DFT results

sinoite (Si2ON2), Nb_Si by HSE06 -> emission width at 300 K (electron capture at charge +1) 0.75 eV
tetragonal ZnIn2SnP4 (I-42m), v_Zn by r²SCAN with HSE06 band edges (remark: further charges may be stable) -> emission width at 300 K (electron capture at charge +2) 0.29 eV
B-Ta2O5 (C2/c), Y_Ta by HSE06 (remark: further charges may be stable) -> emission width at 300 K (electron capture at charge -1) 0.79 eV
rhombohedral B6P (R-3m), Ge_P by r²SCAN with HSE06 band edges -> emission width at 300 K (electron capture at charge 0) 0.33 eV
rhombohedral GaAlF6 (R-3), H_i by r²SCAN with HSE06 band edges -> emission width at 300 K (hole capture at charge -1) 1.18 eV
tetragonal BiOCl (P4/nmm), O vacancy by r²SCAN+rVV10 with HSE06 band edges (remark: further charges may be stable) -> emission width at 300 K (hole capture at charge 0) 0.50 eV
monoclinic SiSe2 (P2_1/c), Mn_Si, atomic position 4e: 0.12, 0.06, 0.12 by r²SCAN+rVV10 with HSE06 band edges -> emission width at 300 K (electron capture at charge 0) 0.36 eV
tetragonal MgBeSn2P4 (I-4), Sb_Sn, Wyckoff site 2b, x = 0, y = 0, z = 0.5 by r²SCAN with HSE06 band edges -> emission width at 300 K (hole capture at charge 0) 0.27 eV
trigonal Ba3CdTa2O9 (P-3m1), Ni_Ta by r²SCAN with HSE06 band edges (remark: further charges may be stable) -> emission width at 300 K (electron capture at charge -1) 0.64 eV
BaB2Se4 (Cc), interstitial Se by r²SCAN+rVV10 with HSE06 band edges -> emission width at 300 K (electron capture at charge +2) 0.52 eV
rhombohedral CaCN2 (R-3m), La_Ca by r²SCAN with HSE06 band edges (remark: further charges may be stable) -> emission width at 300 K (hole capture at charge -1) 0.77 eV
Cu2CdGeTe2S2 (C2), Ni on Cu's site by r²SCAN with HSE06 band edges -> emission width at 300 K (hole capture at charge 0) 0.19 eV
dolomite-type MgSn(BO3)2, Al_Sn by r²SCAN with HSE06 band edges (remark: further charges may be stable) -> emission width at 300 K (electron capture at charge 0) 0.88 eV
PtSi3P2 (P1), P vacancy, site 1a at 0.94 0.56 0.6 by r²SCAN with HSE06 band edges -> emission width at 300 K (hole capture at charge -1) 0.25 eV
smithsonite (ZnCO3) (R-3c), Li_i by r²SCAN with HSE06 band edges (remark: further charges may be stable) -> emission width at 300 K (hole capture at charge 0) 1.09 eV
orthorhombic AgZnPS4 (Pna2_1), v_Zn by r²SCAN with HSE06 band edges (remark: further charges may be stable) -> emission width at 300 K (electron capture at charge -1) 0.48 eV
ZnS (P3m1), interstitial H by r²SCAN with HSE06 band edges -> emission width at 300 K (hole capture at charge -1) 0.48 eV
monoclinic Mg3TeSe2 (Cc), Mg_i by r²SCAN+rVV10 with HSE06 band edges (remark: further charges may be stable) -> emission width at 300 K (hole capture at charge +1) 0.43 eV
Li2HfF6 (P-31m), O on F's site by r²SCAN with HSE06 band edges -> emission width at 300 K (electron capture at charge 0) 0.89 eV
NaCaSiO3(OH) (P21), Li on Ca's site by r²SCAN with HSE06 band edges (remark: further charges may be stable) -> emission width at 300 K (electron capture at charge 0) 0.81 eV
tetragonal Be4Te3Se (P-4m2), v_Se by r²SCAN with HSE06 band edges -> emission width at 300 K (hole capture at charge +1) 0.40 eV
tetragonal SrS2 (I4/mcm), Br_S by r²SCAN with HSE06 band edges -> emission width at 300 K (electron capture at charge 0) 0.46 eV
rhombohedral RbSmO2 (R-3m), Eu_Sm by r²SCAN with HSE06 band edges (remark: Its formation energy is below zero at every Fermi level, so either the crystal takes up this defect in bulk, or a competing phase that would limit it isn't listed) -> emission width at 300 K (hole capture at charge -1) 0.58 eV
MgCN2 (R-3m), Si on N's site by r²SCAN with HSE06 band edges (remark: further charges may be stable) -> emission width at 300 K (electron capture at charge 0) 0.64 eV